DFT results

r2SCAN gives InAu2Zr2 [P4/mbm] an absorption cross section per unit volume of a small sphere in water from 400 to 700 nm of 14 μm²/μm³ and an absorption cross section per unit volume of a small sphere in water from 700 to 1350 nm of 4.5 μm²/μm³.
r2SCAN gives Nb3VMn2 [P4/mmm] a niobium 4d occupation number per atom of 4.3, a barycentre of the filled part of the Nb 4d band referenced to the Fermi energy of -2.38 eV, a vanadium 3d occupation number per atom of 3.9, a barycentre of the filled part of the V 3d band referenced to the Fermi energy of -1.37 eV, a manganese 3d occupation number per atom of 5.9 and a barycentre of the filled part of the Mn 3d band referenced to the Fermi energy of -1.78 eV.
r2SCAN predicts that Sr2Pd4Sn3Si [P-4m2] has an electric field gradient (EFG) V_zz at strontium nuclei of 0.71 ×10²¹ V/m², a η_Q(Sr) of 0.29, a Sr NQCC (absolute value) of 5.21 MHz, a highest nuclear quadrupole resonance frequency of strontium of 0.862 MHz, an electric field gradient (EFG) V_zz at silicon nuclei of -3.16 ×10²¹ V/m² and a η_Q(Si) of 0.00.
HSE06 gives Rb3B12H12Cl [R-3m] a calculated energy band gap of 6.41 eV.
r²SCAN+U+rVV10 gives FeAgBr4 [P-42c] an n-type DOS effective mass of 20 m0, a CB effective density of states at 300 K of 2.3e+21 cm⁻³, a separation between the lowest conduction band and the next one of the same spin of 0.00 eV, a hole mass of 3.5 m0, a density of states effective mass of holes of 3.4 m0 and an effective valence band density of states (300 K) of 1.6e+20 cm⁻³.
r²SCAN+rVV10 shifted to the HSE06 gap predicts that ScK3S3 [C2/m] has a long-wavelength limit of the optical refractive index n_∞ of 1.86, an ε_∞ of 3.46, a refractive index at 589 nm of 1.93, a Δn(λ → ∞) of 0.077, a birefringence value (Δn) at λ = 589 nm of 0.089 and a V-number of 18.
r2SCAN gives YSc2GeC [P4/mmm] a DOS(E_F) of 0.47 per eV per atom.
r²SCAN+rVV10 predicts that AgTe2S [Cm] has a 44 component of the elastic stiffness tensor in Voigt notation of 13.5 GPa, a 55 component of the elastic stiffness tensor in Voigt notation of 26.4 GPa, a 66 component of the elastic stiffness tensor in Voigt notation of 6.1 GPa, a 15 component of the elastic stiffness tensor in Voigt notation of -0.7 GPa, a 25 component of the elastic stiffness tensor in Voigt notation of 18.0 GPa and a 35 component of the elastic stiffness tensor in Voigt notation of 2.1 GPa.
r2SCAN gives Y2WO10Te2 [C2/c] an electric field gradient (EFG) V_zz at yttrium nuclei of -3.03 ×10²¹ V/m², a η_Q(Y) of 0.74, an electric field gradient (EFG) V_zz at tungsten nuclei of -44.1 ×10²¹ V/m², a η_Q(W) of 0.04, an electric field gradient (EFG) V_zz at tellurium nuclei of -44.6 ×10²¹ V/m² and a η_Q(Te) of 0.08.
r2SCAN predicts that TaLiO3 [P2_13] has a modulus of elasticity in shear of 61.8 GPa, an elastic modulus of 160 GPa, a Poisson ratio (ν) of 0.29, a density ρ of 7.34 g/cm³, a bulk modulus (K) of 129 GPa and a universal elastic anisotropy (A_U) of 0.02. When TaLiO3 (3m, R3c) is measured, the density is 7.45 g/cm³ (single crystal). When TaLiO3 (R3c) is measured, the Young's modulus is 200 GPa (approximate value) and the bulk modulus is 125.9 GPa (single crystal, 298 K, constant E, Reuss value from measured single-crystal elastic constants). When TaLiO3 (trigonal, R3c) is measured, the shear modulus is 92.02 GPa (298 K, Hill average of measured adiabatic single-crystal elastic constants) and the Poisson's ratio is 0.207 (298 K, Hill average of single-crystal elastic constants).
r²SCAN+rVV10 predicts that NiIrSe4 [P2/m] has a DOS at E_F with SOC of 0.33 per eV per atom.
r2SCAN predicts that Ca14MgAl [Amm2] has an aluminum 3p occupation number per atom of 3.7 and a barycentre of the filled part of the Al 3p band referenced to the Fermi energy of -1.10 eV.
r2SCAN gives La2Ir3AuSi4 [P-4m2] a mean atoms-in-molecules (AIM) charge on La of 1.61 e, a mean atoms-in-molecules (AIM) charge on Ir of -1.70 e, a mean atoms-in-molecules (AIM) charge on Au of -0.89 e and a mean atoms-in-molecules (AIM) charge on Si of 0.69 e.
HSE06 gives LaBi2Sb [P4/mmm] a calculated energy band gap of 0.00 eV.
r2SCAN predicts that Zn2Cd2NaAs3 [R-3m] has an n-type DOS effective mass of 0.047 m0, a CB effective density of states at 300 K of 2.5e+17 cm⁻³, an energy offset of the second conduction band from the first of 0.49 eV, a hole mass of 0.54 m0, a density of states effective mass of holes of 1.4 m0 and an effective valence band density of states (300 K) of 4.3e+19 cm⁻³.
r2SCAN gives Sn4AgPt3La2 [P-4m2] a La-5d N(E_F) per eV per La atom of 0.64, a La-4f N(E_F) per eV per La atom of 0.11, a Pt-5d N(E_F) per eV per Pt atom of 0.22, an Ag-4d N(E_F) per eV per Ag atom of 0.066, a Sn-5s N(E_F) per eV per Sn atom of 0.043 and a Sn-5p N(E_F) per eV per Sn atom of 0.34.
r2SCAN predicts that Cs5Rb3F8 [R-3m] has an energy above the convex hull of 8 meV atom⁻¹, an atomisation energy per atom of 3.65 eV/atom and a density ρ of 4.39 g/cm³.
r²SCAN+U predicts that BiVO5P [P-1] has an energy above the convex hull of 67 meV atom⁻¹, a density ρ of 5.98 g/cm³ and an E_form (SOC) of -2.141 eV/atom.
r2SCAN gives Zn3ScLa2 [P6_3/mmc] an average QTAIM atomic volume of La of 25.4 Å^3, an average QTAIM atomic volume of Sc of 14.7 Å^3 and an average QTAIM atomic volume of Zn of 24.1 Å^3.
r2SCAN gives GaRuCoCr [F-43m] an average QTAIM atomic volume of Cr of 9.8 Å^3, an average QTAIM atomic volume of Co of 12.1 Å^3, an average QTAIM atomic volume of Ru of 16.9 Å^3 and an average QTAIM atomic volume of Ga of 11.4 Å^3.
r²SCAN shifted to the HSE06 gap gives KSF5 [Cc] a direct optical absorption onset E_onset at 1 μm⁻¹ of 7.32 eV, a calculated energy difference ΔE (absorption onset minus band gap) of 0.08 eV, a direct optical absorption onset E_onset at 10 μm⁻¹ of 7.33 eV, a direct absorption coefficient at 589 nm of 0.00 per μm and a theoretical maximum power conversion efficiency of a 0.5 μm thick solar cell from direct absorption of 0.0 %.
r²SCAN+U gives Ba4Fe2WMoO12 [C2] a m_e* of 2.00 m0.
r²SCAN+rVV10 predicts that Ba2Br3Cl [P-4m2] has a Cl NQCC (absolute value) of 0.620 MHz and a highest nuclear quadrupole resonance frequency of chlorine of 0.310 MHz.
r2SCAN predicts that Sc3Tl2NaF12 [R-3m] has an n-type DOS effective mass of 1.3 m0, a CB effective density of states at 300 K of 3.9e+19 cm⁻³, an energy offset of the second conduction band from the first of 0.33 eV, a hole mass of 9.8 m0, a density of states effective mass of holes of 10 m0 and an effective valence band density of states (300 K) of 8.2e+20 cm⁻³.